* Bi substituting for Al at the Σ7 (321)[-111] symmetric tilt grain boundary in fcc Al, one Bi atom per 0.30 nm² of boundary, pulled along its normal at 0 K with the lateral lattice held, 52-site bicrystal 4.9 Å across at its narrowest with boundaries 14 Å apart, strain counted from the clean bicrystal's length, tension positive: RPBE normal stress (at 0% strain) -2.3 GPa, normal stress (at 3% strain) 0.3 GPa, normal stress (at 6% strain) 2.0 GPa, normal stress (at 9% strain) 3.6 GPa